Computed values

| Crystal | Symmetry | Theory | Remark | Incompressibility [GPa] |
|---|---|---|---|---|
| rhombohedral Zr3Te2Se | R32, #155 | r2SCAN | - | 106 |
| monoclinic aluminum gallium oxide (AlGa3O4) | C2, #5 | r2SCAN | - | 108 |
| rhombohedral Pb2Sn2S3Se | R-3m, #166 | SevenNet-0 (machine-learned potential) | - | 50 |
| monoclinic lanthanum silver oxide (La2Ag2O5) | C2/m, #12 | PBEsol | - | 111 |
| rhombohedral Mg3V2O8 (magnesium orthovanadate) | R-3m, #166 | PBEsol | - | 119 |
| monoclinic Y6SbP2S3 | C2/m, #12 | PBEsol | - | 88 |
| Fe5Ag2Pt2Ni | Pmm2 | EAM (force field) | - | 147 |
| tetragonal lanthanum aluminum indium oxide (La4AlInO) | I4mm, #107 | r2SCAN | - | 54 |
| monoclinic CdZn4SeS3Te | C2, #5 | Stillinger-Weber (force field) | - | 80 |
| hexagonal FePt5 intermetallic | P-62m, #189 | PBEsol | - | 264 |
| hexagonal niobium molybdenum carbide (Nb5MoC6) | P-62m, #189 | HSE06 | - | 308 |
| Pt4NiPd3Au4Ga4 | I4mm | PET-OMat-S (machine-learned potential) | - | 159 |
| orthorhombic Ti6W3Co2Ni intermetallic | Cmmm, #65 | PET-OMat-S (machine-learned potential) | - | 171 |
| trigonal SnPb2P2Se6 | P3, #143 | PET-OMAD-S (machine-learned potential) | - | 37 |
| TaNb3Zn12 | P-6m2 | SevenNet-l3i5 (machine-learned potential) | - | 85 |
| GaSi2GeC3N | Pm | r2SCAN | - | 211 |
| orthorhombic LiZrCu2Au2 intermetallic | Imm2, #44 | MACE-MPA-0 (machine-learned potential) | - | 112 |
| rhombohedral potassium sodium yttrium chloride (KNa2YCl6) | R-3, #148 | PET-MAD-S 1.6+D3(BJ) (machine-learned potential) | - | 21 |
| Cu2AgSn3Sb3 | R3 | r2SCAN+rVV10 | doubtful | 27 |
| triclinic Li6TaNb4VCo6Al6 | P1, #1 | PET-OMat-S (machine-learned potential) | - | 121 |
| WRuNi2 | I4/mmm | MACE-MPA-0 (machine-learned potential) | - | 283 |
| FeAu4 | I4/mmm | EAM (force field) | - | 165 |
| CaPbS2 | P4/mmm | PBEsol | - | 60 |
| monoclinic Rh7Pt5 intermetallic | C2/m, #12 | PBEsol | - | 293 |
| tetragonal NbRhPtCu intermetallic | I-4m2, #119 | PBEsol | - | 251 |
| monoclinic FePdPt3 intermetallic | Cm, #8 | MACE-MPA-0 (machine-learned potential) | - | 222 |
| tetragonal Ru4Cu3Al7 intermetallic | P4/mmm, #123 | PBEsol | - | 176 |
| monoclinic HfTi5Rh8In2 intermetallic | P2/m, #10 | PET-OMAD-S (machine-learned potential) | - | 184 |
| rhombohedral Ga3AlAs3Sb | R3m, #160 | PBEsol | - | 64 |
| hexagonal Zr3Au3Cu2 intermetallic | P-62m, #189 | PBEsol | - | 149 |
| cubic titanium ruthenium tin germanide (Ti4Ru8SnGe3) | Pm-3m, #221 | PET-MAD-S 1.6 (machine-learned potential) | - | 204 |
| Fe5NiAl6 | Cmmm | EAM (force field) | - | 77 |